DFT results

compound; system; method; e²qQ/h of ⁷³Ge [MHz]; Voronoi atomic spin population ρ [electrons]
tetragonal GeO₂; silicon–vacancy complex (Si_Ge–V_Ge), charge -3, spin 1/2, about C1 symmetry, nucleus: Ge with 6 O at 1.77 to 1.95 Å, 3.55 Å from the atom with the most spin; DD-PBE0 on HSE06 geometries; 48.9; 0.000